DFT results

When the reaction O-H* + GeH4 → O-GeH3* + H2 on non-crystalline SiO2 with 4.1 surface OH groups per square nanometer (1.45 nm² cell) is calculated with optB88-vdW//r2SCAN+rVV10 (remark: r2SCAN+rVV10 missed its lab check on barriers; one patch of a glass that a learned potential made; the slab has a lower form), the apparent barrier (transition state vs. separated reactants) is 1.19 eV.